an Mo-site Cu substitution at the coincidence interface joining tetragonal MoSi2(110) to O-terminated α-quartz-type SiO2(0001) (one impurity atom per 1.59 nm², near-coincidence match of 9:7 surface cells, in-plane rotation 19°, misfit accommodated by straining SiO2 4.4% and 4%) was studied in GGA-PBEsol (remark: not checked against measurements; an idealized interface, with no sites tried inside the SiO2; the partner has distorted), where its energy change on moving the solute from a substitutional site in bulk MoSi2 to the most stable segregation site equals -2.98 eV.
Within r²SCAN, a Ge dangling bond backed by two Ge atoms and one Si atom near the interface of SiO2 on Si0.25Ge0.75(001) at its own lattice constant (0.5 Å into the Si0.25Ge0.75 from interface 2, total charge 0, reaction: Ge-H → bare Ge + H on a nearby anion) (remark: one path at one site in one model; the same calculation in HSE06 missed its lab check) is found to have a forward barrier height of 2.67 eV, an activation energy for the reverse reaction, Ea,r of 0.76 eV and an EFS − EIS of 1.91 eV.
An ordered monolayer of the alcohol C10H5F17O (R-OH → RO* + ½ H2, R = 1H,1H,2H,2H-perfluorodecyl) on unmodified tungsten (110) was studied in optB88-vdW on rev-vdW-DF2 geometries (remark: this kind of calculation missed its lab check), where its molecular areal density of lowest energy per molecule (candidates 2.36, 2.83 and 3.54) equals 2.83 molecules/nm².
Within r²SCAN, Sb on Ge's site next to interstitial O in diamond-cubic Ge (Fd-3m) (at the measured lattice, charge +1) is found to have a q_Bader(Ge) for one atom 4.8 Å from the defect center of 0.01 e, a q_Bader(Ge) for one atom 5.0 Å from the defect center of -0.03 e and a q_Bader(Ge) for one atom 5.4 Å from the defect center of 0.01 e.
a wurtzite-phase AlN (0001) layer between two grounded Ru (0001) contacts (8 cation planes thick, hcp Ru strained to fit the film, abrupt single-domain model, with 1/3 N added for each outermost cation at its top interface, at the top electrode) was studied in r2SCAN+rVV10 (remark: this method missed its lab check; includes any change in the interface's bonding), where its change in electron barrier height on polarisation reversal (pointing away from the electrode minus towards it) equals -0.47 eV and its effective screening length λ_eff equals -0.015 Å.
the reaction Ru(EtCp)(dmpd)* → Ru(cyclo[C(CHCH3)CHCHCHCH])(dmpd)* + H* on Ru(0001) (dmpd: 2,4-dimethylpentadienyl) was studied in harmonic transition-state theory on r2SCAN+rVV10//rev-vdW-DF2 (remark: the same calculation in rev-vdW-DF2 missed its lab check on barriers; an adsorbate's ring lies on the surface, and has nearly left its metal), where its log10 of the backward rate constant in site⁻¹ s⁻¹ at 300 °C and unit coverages equals -16.2.
Within LAK ΔSCF on r2SCAN geometries, an O atom (neighbours Ga at 1.89 Å (which has 4 O), In at 2.14 Å (5 O), In at 2.15 Å (5 O); 2.33 Å from the defect) at an O vacancy with one H 3.7 Å away (charge -1; as H on metal; the missing O was bonded to 1 In, 1 Ga and 1 Zn; the metals nearest to the vacant site are In at 2.2 Å, In at 2.6 Å, Ga at 3.3 Å, Zn at 3.6 Å and Ga at 3.8 Å) in amorphous In-Ga-Zn-O (In:Ga:Zn = 2:1:1) (remark: not checked against measurements; a learned potential made the glass; it may ionize in a larger cell; metals trap two of the electrons, and in HSE06 such forms are almost never as stable as charge +1; includes a lasting rearrangement of the glass; without the cell's charged background, about 0.2 eV higher per unit of positive charge) is found to have an O 1s chemical shift in binding energy, referenced to the average of all O sites in the defect-free film of 0.25 eV.
GaSb (space group F-43m) doped with 5.5×10²⁰ cm⁻³ Te occupying 3.12% of the Sb sublattice (regular array of uncharged dopant atoms, r2SCAN+rVV10-optimized cell of the undoped host, spin-orbit effects omitted) was studied in LAK on r2SCAN geometries (remark: not checked against measurements), where its energy shift on doping of the lowest component of the split conduction band minimum equals -0.127 eV, its fraction of conduction-band-edge spectral weight in the lowest of the split levels equals 67 %, its dopant-induced shift of the second-lowest CBM sublevel equals 0.029 eV and its spectral weight carried by the second-lowest level arising from the conduction-band-edge splitting equals 31 %.